DFT results

gaseous Bi(NMe2)⁺, doublet, cation of: (dimethylamido)bismuth / ωB97X-D3(BJ) / Bi–N separation: 2.015 Å
gaseous Bi(NEtMe)3 / PBE0-D3(BJ) / central-atom-to-ligand Bi-N distance: 2.135 Å / partial charge on the central Bi from IAO population analysis: 1.09 e / net Bader charge on the Bi center: 1.46 e